Computed values

[DFT (r2SCAN)] VCd₂O₄ in P4₃22: total magnetic moment per atom = 0.14 μB per atom
[DFT (PBEsol)] CeLi₂ in Fd-3m: total magnetic moment per atom = 0.61 μB per atom
[DFT (PBEsol)] NiCo₂Ir in P-6m2: total magnetic moment per atom = 1.11 μB per atom
[DFT (PBE)] Pd₂₁Cr₂Ti₅ in P-3m1: total magnetic moment per atom = 0.20 μB per atom
[DFT (PBEsol)] CoFeB in Ima2, +3% biaxial strain in the (001) plane, other dimensions held: total magnetic moment per atom = 1.03 μB per atom
[DFT (PBEsol)] Cu₂Ni₂Co in R-3m, -1.5% biaxial strain in the (0001) plane, other dimensions held: total magnetic moment per atom = 0.52 μB per atom
[DFT (PBE)] Co5Cu in P-3m1, +1.6% biaxial strain in the (0001) plane: total magnetic moment per atom = 1.37 μB per atom
[DFT (PBEsol)] tetranickel nitride in Pm-3m: total magnetic moment per atom = 0.29 μB per atom